First-principles data

When N on O's site in amorphous In-Ga-Zn oxide (In:Ga:Zn = 1:2:1) (at an O site originally bonded to Ga at 1.85 Å, Zn at 1.94 Å, In at 2.27 Å) is calculated with HSE06 (relaxed in HSE06) (remark: a learned potential made the glass; not checked against measurements, and a related check on crystals missed; one site in one model), the effective correlation energy U is 0.94 eV.
We ran rev-vdW-DF2 on the reaction SiI2OCH3* → SiIOCH3* + I* on Si-terminated NbSi2(10-12) (remark: this method missed its lab check) and found that its forward barrier E$_{a}$,fwd, referenced to the adsorbed reactant is 0.09 eV.
We ran r2SCAN-D4//ωB97X-D3(BJ) on gas-phase dissociative attachment (e + Si(SiH$_{3}$)F → SiH$_{3}$⁻ + SiF) (remark: not checked against measurements) and found that its 0 K thermochemical limit for the reaction is 0.97 eV.
When the gas-phase dissociation Ir(MeCp)2 → Ir(MeCp) + MeCp is calculated with r2SCAN-D4//ωB97X-D3(BJ) (remark: not checked against measurements), the BDE at 0 K is 4.44 eV.